Calculated properties

| crystal | case | method | remark | result |
|---|---|---|---|---|
| free-standing monolayer h-BN with one H-functionalized pore (six-atom ring vacancy, one H at each of the 6 rim sites) and a single HCl molecule on the sheet | at the transition state for passing through | r²SCAN+rVV10 | - | COM–sheet midplane separation 0.47 angstrom; centre-of-mass distance from the centre of the defect measured parallel to the sheet 0.26 angstrom; acute angle between the line from the molecule's Cl to its H and the sheet's normal 49 degrees; net Bader charge on the molecule 0.00 e; minimum distance between Cl of the molecule and H of the sheet 2.19 angstrom; shortest distance from the molecule's H to the sheet's H 1.68 Å |
| lone H2 molecule on substrate-free graphene with a C6 ring vacancy whose 6 perimeter carbon sites are occupied by nitrogen | at the transition state for passing through | r²SCAN+rVV10 | the molecule can also react with the sheet | COM–sheet midplane separation 0.02 angstrom; centre-of-mass distance from the centre of the defect measured parallel to the sheet 0.00 angstrom; acute angle between the molecule's axis and the sheet's normal 89 degrees; net Bader charge on the molecule -0.01 e; minimum distance between H of the molecule and N of the sheet 2.53 angstrom; H-H bond length in the molecule 0.740 Å |